Computed values

crystal	space group	system	theory	remark	result
TaCrP	Pnma	-	r2SCAN	-	volume 13 Å³/atom
CaYPd4Al2	P-6m2	V_Y⁰, Y-rich	r2SCAN	-	unrelaxed formation energy 3.92 eV; change of net moment 0.0 μB
CaAl2Si2-type BaMg2As2	-	C_As	HSE06	-	transition level above valence band (+1/0) 0.00 eV; transition level below conduction band (+1/0) 1.67 eV; transition level above valence band (0/-1) 0.56 eV; transition level below conduction band (0/-1) 1.11 eV
alpha-quartz silicon dioxide	-	nearest-neighbor C_Si–K_i pair	HSE06	the host may rearrange around C_Si–K_i(-1); the host may rearrange around K_i(-1)	binding energy (positive if they attract) (C_Si(0) + K_i(-1) → C_Si–K_i(-1)) 2.20 eV
Sr2Al2O5	Ima2	Ti_Al, site 4a at 0 0 0.5	r²SCAN with HSE06 band edges	further charges may be stable	emission width at 300 K (hole capture at charge 0) 0.73 eV
2H-SnS2	P-3m1	Nb on Sn's site	r²SCAN+rVV10 with HSE06 band edges	-	transition level above valence band (+1/0) 1.23 eV; transition level below conduction band (+1/0) 1.09 eV; transition level above valence band (0/-1) 2.08 eV; transition level below conduction band (0/-1) 0.24 eV
YCuOSe	P4/nmm	Y_Cu, in the growth that favours it most	r²SCAN with HSE06 band edges	-	formation energy with Fermi level at valence band top (charge +2) 1.82 eV; formation energy with Fermi level at valence band top (charge +1) 3.16 eV; formation energy with Fermi level at valence band top (charge 0) 4.75 eV; formation energy with Fermi level at valence band top (charge -1) 6.76 eV; formation energy with Fermi level at valence band top (charge -2) 8.88 eV; formation energy with Fermi level at valence band top (charge -3) 11.28 eV
Ca4In2N(103)	I41/amd	Ca2In-terminated, with Ca2InN beneath	r2SCAN	-	surface energy 0.9 J/m2
silicon disulfide	P21/c	P_Si	r²SCAN+rVV10 with HSE06 band edges	-	zero phonon line (hole capture at charge 0) 2.42 eV; relaxation energy (hole capture at charge 0) 1.17 eV; mean phonon energy (hole capture at charge 0) 31 meV; lower bound on the Huang Rhys factor (hole capture at charge 0) 37.2; classical barrier to nonradiative capture (hole capture at charge 0) 0.34 eV; emission peak if radiative (hole capture at charge 0) 1.25 eV
La0.75Sr0.25Pd2Ge2	I4/mmm	random alloy	r2SCAN	-	mixing energy 4.0 meV/atom; interaction parameter 0.105 eV per shared site; density 8.22 g/cm³; volume above Vegard's law -0.1 %
Ge4SeS3	P-1	V_Se	r²SCAN+rVV10 with HSE06 band edges	further charges may be stable	transition level above valence band (+2/0) 0.43 eV; transition level below conduction band (+2/0) 1.20 eV; transition level above valence band (0/-1) 1.05 eV; transition level below conduction band (0/-1) 0.58 eV; transition level above valence band (-1/-2) 1.09 eV; transition level below conduction band (-1/-2) 0.54 eV
PdIrTe4	P2/m	-	r²SCAN+rVV10	-	exfoliation energy 44.1 meV/Å²; exfoliation energy 205 meV/atom; layer states at Fermi level 0.50 per eV per atom; layer work function 5.06 eV; layer thickness between outermost nuclei 2.95 Å
Cu2MgSnTe4	I-42m	Cu vacancy, in the growth that favours it most	r²SCAN+rVV10 with HSE06 band edges	-	formation energy with Fermi level at valence band top (charge 0) 0.62 eV; formation energy with Fermi level at valence band top (charge -1) 0.68 eV
BaW2TeO9	P21	N_O, site 2a at 0.21 0.68 0.06, in the growth that favours it most	r²SCAN with HSE06 band edges	-	formation energy with Fermi level at valence band top (charge +3) -1.32 eV; formation energy with Fermi level at valence band top (charge +2) 1.31 eV; formation energy with Fermi level at valence band top (charge 0) 3.96 eV; formation energy with Fermi level at valence band top (charge -1) 5.73 eV
4H-silicon carbide	-	nearest-neighbor F_C–Ge_Si pair	HSE06	-	metastable transition level above valence band (+3/+2) 1.03 eV; metastable transition level below conduction band (+3/+2) 2.12 eV; metastable transition level above valence band (+2/+1) 0.82 eV; metastable transition level below conduction band (+2/+1) 2.32 eV
quasi-skutterudite Sr3Ir4Sn13	-	V_Sn⁰, site 2a at 0 0 0, Sn-rich	r2SCAN	Another defect let the crystal relax to a form that is 3 meV per atom lower, so the crystal may be unstable, though in a metal so small a gain may come from the sampling of k-points	unrelaxed formation energy 0.15 eV; change of net moment 0.0 μB